Computed values

Compound, Symmetry, Case, Theory, Remark, Result
bare W(110) surface, -, "one impact of a neutral 25 eV Ne atom, incident along the normal, on a line that passes 0.87 Å from W at the top and 0.84 Å from W 2.1 Å below the top, slab at 0 K", r2SCAN molecular dynamics, "one trajectory, not a mean", largest depth attained by Ne along the inward normal from the uppermost host atom (negative above it) -0.91 Å; projectile–W d_min over the whole run 1.41 Å; highest recoil energy among the slab's tungsten atoms 4.53 eV
rutile germania, -, "point defect Tc_{Ge}, charge +1, spin 1, about C2h symmetry, nucleus: O with 1 Tc at 1.91 Å and 2 Ge at 1.91 to 1.95 Å, 1.91 Å from the atom with the most spin, mean of 2 alike", r2SCAN on HSE06 geometries, the ground state is unsure, ¹⁷O quadrupole coupling constant 4.14 MHz; Voronoi spin population of the atom 0.055 electrons
unsupported 6-cation-layer Hf0.5Zr0.5O2 (110) slab cleaved from the tetragonal P42/nmc phase, -, "indexed on a 3.6 × 3.6 × 5.2 Å cell, Hf and Zr in alternate planes, with 2 H2O taken up on each face per 26 Å² cell", r2SCAN+rVV10, this method missed its lab check; the bare film is only metastable; it may have no barrier to the lower form; only metastable, [E(slab + n H2O) − E(bare slab) − n E(H2O)]/n -1.990 eV
amorphous InGaZnO_x (In/Ga/Zn molar ratio 2/3/1), -, "O atom (bonded to 1 In, 1 Ga and 1 Zn; 2.85 Å from the defect) at an O vacancy (charge +2; the missing O was bonded to 2 In, 1 Ga and 1 Zn; nearest metals In at 2.1 Å, Ga at 2.2 Å, In at 2.3 Å, Zn at 2.6 Å and In at 3.2 Å)", r²SCAN, "not checked against measurements; a learned potential made the glass; without the cell's charged background, about 0.2 eV higher per unit of positive charge; with the core hole its sign may differ", "O 1s XPS binding energy shift (initial-state approximation) referenced to the mean of all O sites in the defect-free film -0.57 eV; ΔEB(O 1s, initial state) with respect to the same site in the defect-free cell -0.12 eV"
monoclinic hafnia, No. 14, "vanadium dopant on a Hf site, charge 0, spin 1/2, about C1 symmetry, nucleus: O with 3 Hf at 2.14 to 2.25 Å and 1 V at 2.18 Å, 2.18 Å from the atom with the most spin", r2SCAN on HSE06 geometries, -, ¹⁷O quadrupole coupling constant -1.81 MHz; Voronoi spin population of the atom 0.004 electrons
amorphous In-Zn oxide (In:Zn = 1:1), -, "In atom (with a share of the trapped electrons; neighbours O at 2.12, 2.19 and 2.29 Å; nearest metal Zn at 2.90 Å; 3.8 Å from the defect) at interstitial H (charge -1; as a hydroxyl; nearest metals Zn at 2.3 Å, Zn at 2.5 Å, In at 2.8 Å, Zn at 3.3 Å and In at 3.3 Å)", r²SCAN, "not checked against measurements; a learned potential made the glass; it may ionize in a larger cell; metals trap two of the electrons, and in HSE06 such forms are almost never as stable as charge +1; without the cell's charged background, about 0.2 eV higher per unit of positive charge; with the core hole its sign may differ", "In 1s XPS binding energy shift (initial-state approximation) referenced to the mean of all In sites in the defect-free film 0.20 eV; ΔEB(In 1s, initial state) with respect to the same site in the defect-free cell -0.24 eV"
CO2 on a fluorinated rutile SnO2(110) slab with 4.7 terminal and 4.7 bridging F per square nanometre, -, "coverage 0.78 per nm², intact", r2SCAN+rVV10, -, distortion energy of the surface on adsorption 0.01 eV; adsorbate distortion energy 0.00 eV; E_int between the deformed adsorbate and surface -0.35 eV; Ec^nl contribution to E_ads -0.13 eV; change in zero-point energy upon adsorption 0.02 eV; harmonic wavenumber of the highest-frequency adsorbate mode 2417 cm^-1
the reaction Ir(C2H4)2(acac)* → Ir(CH3C(O)CC(CH3)O)(C2H4)2* + H* on Ir(211) precovered with 1.6 acac per nm², -, "1.82 nm² cell, acac: acetylacetonate", harmonic transition-state theory on rev-vdW-DF2, "this method missed its lab check on clean surfaces' barriers; the layer has a lower arrangement that the search missed; the layer rearranges into a higher form than its reference, and a lower one may exist; the search may have missed a lower arrangement of the layer; may be too fast, as any rise to the separated fragments isn't counted", "log10 kf(200 °C) in s⁻¹ 3.9; log10 kf(300 °C) in s⁻¹ 5.3; log10 kf(400 °C) in s⁻¹ 6.3; log10 of the reactive sticking probability at 300 °C, assuming no blocking by the layer 0.0"
monoclinic zirconium dioxide, -, "nearest-neighbor Mg_{Zr}–v_{O} pair, charge -2, on the O site with 4 Zr at 2.15 to 2.27 Å, atom: Zr with 6 O at 2.09 to 2.22 Å, 2.1 Å from the defect", HSE06 ΔSCF on r2SCAN geometries, "such values missed their lab check, which had only other elements", Zr 3d BE shift vs. pristine crystal -1.57 eV
gaseous RhBr(CO)3, -, name: bromotricarbonylrhodium, G0W0@ωB97X-D3(BJ)//ωB97X-D3(BJ), not checked against measurements, "ionisation energy of occupied level 1, counted from the highest, degenerate levels grouped 9.1 eV; ionisation energy of occupied level 2, counted from the highest, degenerate levels grouped 9.2 eV; ionisation energy of occupied level 3, counted from the highest, degenerate levels grouped 9.4 eV; ionisation energy of occupied level 4, counted from the highest, degenerate levels grouped 10.4 eV; ionisation energy of occupied level 5, counted from the highest, degenerate levels grouped 10.8 eV; ionisation energy of occupied level 6, counted from the highest, degenerate levels grouped 11.0 eV"
reaction Cu(dmap)2* → Cu(CH3N(CH3)CH2CH(CH2)O)(dmap)* + H* on Al-terminated θ-CuAl2(001) precovered with 21.9 Cu per nm², -, "1.83 nm² cell, dmap: 1-dimethylamino-2-propoxide", harmonic transition-state theory on optB88-vdW//rev-vdW-DF2, "the same calculation in rev-vdW-DF2 missed its lab check on clean surfaces' barriers; the surface itself rearranges; a bond is so stretched that an adsorbate may be little more than its pieces; the layer has a lower arrangement that the search missed; the layer is metastable; may be too fast, as any rise to the separated fragments isn't counted", log10 kf(200 °C) in s⁻¹ -5.5; log10 kf(300 °C) in s⁻¹ -2.3; log10 kf(400 °C) in s⁻¹ -0.1
reaction AlH3(N(CH3)3)* → AlH3* + N(CH3)3* on Mo(110) precovered with 2.3 acac per nm², -, "1.75 nm² cell, acac: acetylacetonate", optB88-vdW//rev-vdW-DF2, "the same calculation in rev-vdW-DF2 missed its lab check on clean surfaces' barriers; the layer has a lower arrangement that the search missed; the clean surface was searched harder than the layer; only an estimate, as no saddle converged; the clean surface's cell may differ in width", "transition-state energy relative to that on the clean surface, both referenced to the gas phase 0.75 eV"
ZnO (zinc(II) oxide), No. 186, "wurtzite structure, under a constant hydrostatic pressure of 8 GPa, in tension along [2-1-10], other stresses relaxed, stress and strain counted from the hydrostatic state", r²SCAN, -, "ε_trans (⊥ load, ⊥ [0001]) at ε_axial = +1% -0.6 %; ε_trans (⊥ load, ⊥ [0001]) at ε_axial = +2.5% -1.4 %; ε_trans (⊥ load, ⊥ [0001]) at ε_axial = +5% -2.8 %; ε_trans (⊥ load, ⊥ [0001]) at ε_axial = +7.5% -4.3 %; ε_trans (⊥ load, ⊥ [0001]) at ε_axial = +10% -6.0 %; ε_trans (⊥ load, ⊥ [0001]) at ε_axial = +12.5% -7.8 %"
single Sn adatom on β-Si3N4(10-10) with 4.5 NH2 and 4.5 NH per nm², -, unreacted with the surface, r2SCAN+rVV10, this method missed its lab check; may include a change of the surface itself, Eb = E_slab + E_atom − E_slab+atom 1.44 eV
zinc-blende InP, F-43m, "Si on P's site, charge 0, spin 1/2, about Cs symmetry, nucleus: In with 3 P at 2.55 to 2.59 Å and 1 Si at 2.56 Å, 2.56 Å from the atom with the most spin, mean of 2 alike", HSE06, sensitive to the k-mesh; the isotropic part lacks core polarization, isotropic hyperfine coupling constant a_iso for ¹¹⁵In -56.5 MHz; axial hyperfine parameter b for indium-115 (with A∥ = a + 2b) 10.5 MHz
a shorted capacitor of wurtzite Al0.67Sc0.33N (0001) between Ti-ended TiN(111) electrodes, -, "8 cation planes thick, ordered alloy with zigzag chains of the rarer cation, rock-salt TiN strained to fit the film, single domain, with 1/3 O added for each outermost cation at its top interface, polarized away from the top interface", r2SCAN+rVV10, "not checked against measurements; the electrode is strained by up to 5.6%; an interface reacted; sensitive to spin; carriers spilled into the film in r2SCAN+rVV10, so barriers and fields reflect a pinned band edge, not the interface", out-of-plane electric field Ez inside the film (negative if antiparallel to P) 11.5 MV/cm
short-circuited Pt(001)/KNbO3(001)/Pt(001) capacitor with a tetragonal P4mm film, -, "16 cation planes thick, ending in NbO2 below and KO above, fcc Pt strained to fit the film, abrupt single-domain model, polarized toward the top interface, reached by spontaneous reversal from the opposite polarity", PBEsol on r2SCAN+rVV10 geometries, "not checked against measurements; a band edge is near the Fermi level in r2SCAN+rVV10, so carriers may spill into the film", out-of-plane electric field Ez inside the film (negative if antiparallel to P) 0.0 MV/cm
rhombohedral bismuth(III) telluride, No. 166, point defect Mn_{Bi}, r2SCAN+rVV10 with HSE06 band edges, a further charge may be stable; this method missed its lab check, highest stable charge state 0.00 e; lowest stable net charge -1 e
wurtzite aluminum nitride, No. 186, "nearest-neighbor Ge_{Al}–N_{i} pair, charge -1, spin 1/2, about Cs symmetry, nucleus: N with 3 Al at 1.83 to 1.91 Å and 1 Ge at 2.03 Å, 2.03 Å from the atom with the most spin", r2SCAN on HSE06 geometries, this charge is never the stable one; in a test radical the isotropic part was over 25% off the all-electron value, a_iso(¹⁴N) 44.3 MHz; ¹⁴N anisotropic hyperfine constant b (A∥ = a + 2b) 7.35 MHz
HfSiO4 in non-crystalline form, -, "reaction Hf-O + H2S → Hf-SH + H-O of one molecule with one Hf-O bond, at one 2 Å bond picked for a low transition state, with the attacked Hf bonded to 6 O, and the leaving O to 1 Si and 1 Hf at an angle of 164° to the bond", r2SCAN+rVV10, this method missed its lab check on reaction energies; a learned potential made the glass; other bonds change too; the search is unsure in glasses with a metal; the attacked bond doesn't fully break, "ΔG of reaction at 25 °C, 1 bar per gas 0.01 eV; ΔG of reaction at 400 °C, 1 bar per gas 0.64 eV; ΔG of reaction at 900 °C, 1 bar per gas 1.45 eV"
"Si(100)-(2×1), with one H on each dimer atom", -, "one impact of a neutral 15 eV Ar atom, incident along the normal, aimed at a point 0.1 Å from the middle of the widest gap between the top atoms, on a line that passes 1.91 Å from Si 1.2 Å below the top and 0.15 Å from Si 2.5 Å below the top, slab at 0 K, at the moment of the greatest force on the projectile", RPBE on r2SCAN geometries, "not checked against measurements; one trajectory, not a mean", potential energy referenced to the undisturbed surface and a distant projectile 9.82 eV
Ga at the coincidence interface of Mo(001) with TiN(001), -, "one solute atom per 0.79 nm², matched at 8:9 surface cells, rotated by 45°, TiN strained by -0.7% and -0.7%", r²SCAN, "this method missed its lab check; an idealized interface, with no sites tried inside the TiN", "change in Griffith work of interfacial separation per solute atom (Rice-Wang, negative if embrittling), solute on the molybdenum fracture surface -0.26 eV; change in work of separation per unit area (solute on the Mo fracture surface) -0.05 J/m²"
reaction in which H2O2 in water oxidizes the indium–arsenic bond of the InAs model cluster In(OH)2(H2O)-AsH2, -, "3 further explicit waters, etchant at 1 mol/L, multistep oxidation", LC-ωPBE-D3(BJ)/SMD//B3LYP-D4, "this method missed its lab check; the change with temperature is unreliable; the metal has fewer neighbors than in many solids, so may react far more easily than its film; the metal may hold too few waters; ωB97M-V's barriers on metals are below measured ones", log10 of the Eyring rate constant per bond (s⁻¹) at 80 °C and 1 M etchant -7.1
GeS2 in non-crystalline form, -, "reaction Ge-S + NH3 → Ge-NH2 + H-S of one molecule with one Ge-S bond, at one 2.23 Å bond picked as typical, with the attacked Ge bonded to 4 S, and the leaving S to 2 Ge at an angle of 109° to the bond, in the product", r2SCAN+rVV10, a learned potential made the glass; other bonds change too, Bader charge on the attacked Ge atom 1.53 e; Bader effective charge of the departing S atom -0.30 e; Bader charge of the nitrogen from the molecule -1.36 e; atoms-in-molecules (AIM) net charge of the transferred hydrogen 0.01 e